compound & space group & theory & static dielectric constant ε0 \\
\hline
MgSeO & P213 & PBEsol & 13.4 \\